Q: What does GFN1-xTB (tight binding) give for tungsten(IV) selenide (P$\bar{6}$m2) (under biaxial strain of +3% in the (0001) plane, other dimensions fixed) (remark: doubtful: it relaxed to a cell whose proportions differ from the given one's by over 8%)?
A: The electron band mass is 0.82 m_0.